Simulation summary

| crystal | space group | case | theory | remark | result |
|---|---|---|---|---|---|
| rhombohedral B6N5P | R32 | - | optB88-vdW | - | hole eff. mass (directional harmonic avg.) 0.476 mₑ |
| ScIn3O6 | P-3m1 | - | mBJ | - | hole eff. mass (directional harmonic avg.) 2.886 mₑ |
| tetragonal ScGa2AlN4 | P-42m | - | SCAN | - | hole eff. mass (directional harmonic avg.) 1.579 mₑ |
| bulk Janus 3R-MoSSe | - | - | GFN1-xTB (tight binding) | doubtful: it relaxed to a cell whose proportions differ from the given one's by over 8% | hole eff. mass (directional harmonic avg.) 1.137 mₑ |
| MgO | - | (001) biaxial strain, ε = +2.4% | DFT (PBEsol) | - | hole eff. mass (directional harmonic avg.) 0.814 mₑ; ΔE vs. the undeformed cell 9.796 meV/atom; mean biaxial stress (tension positive) 6.903 GPa |
| monoclinic Hf3Si3N8 | Pm | - | GLLB-SC | doubtful | hole eff. mass (directional harmonic avg.) 1.756 mₑ |
| SnZnTe2 | - | two-dimensional crystal | GLLB-SC | - | hole eff. mass (directional harmonic avg.) 0.203 mₑ |
| orthorhombic AlPb2NbO6 | Pmm2 | - | DFT (LDA) | - | hole eff. mass (directional harmonic avg.) 0.503 mₑ |
| tetragonal Mg2CdZnO4 | P4/mmm | - | DFT (r2SCAN) | - | hole eff. mass (directional harmonic avg.) 0.676 mₑ; shear modulus (VRH average) 85.78 GPa; polycrystalline Young's modulus (Hill) 219.3 GPa; c11 260.0 GPa; c12 119.3 GPa |
| cubic Mg3SbH3 | Pm-3m | - | GLLB-SC | - | hole eff. mass (directional harmonic avg.) 0.678 mₑ |
| Ta3VO10 | Pm | at 10 GPa | GLLB-SC | - | hole eff. mass (directional harmonic avg.) 2.679 mₑ |
| monoclinic Y2GeSiO7 | Cm | (001) biaxial strain, ε = +1% | WC | doubtful | hole eff. mass (directional harmonic avg.) 2.696 mₑ |
| trigonal BaMg2P2 | P-3m1 | +2.25% biaxial strain in (0001), no Poisson relaxation | optB88-vdW | - | hole eff. mass (directional harmonic avg.) 0.358 mₑ; ΔE vs. the undeformed cell 9.122 meV/atom; mean biaxial stress (tension positive) 2.597 GPa |
| orthorhombic Cd2SeSO8 | Amm2 | - | PBE+D3(BJ) | - | hole eff. mass (directional harmonic avg.) 1.716 mₑ |
| orthorhombic Sc2AlN3 | Immm | +1% biaxial strain in (001), no Poisson relaxation | DFT (r2SCAN) | - | hole eff. mass (directional harmonic avg.) 0.418 mₑ; ΔE vs. the undeformed cell 3.601 meV/atom; mean biaxial stress (tension positive) 5.411 GPa |
| PbSi2C3 | P63mc | -1.5% biaxial strain in the (11-20) plane | DFT (PBEsol) | doubtful: the gap is so narrow that the bands may be inverted | hole eff. mass (directional harmonic avg.) 0.512 mₑ |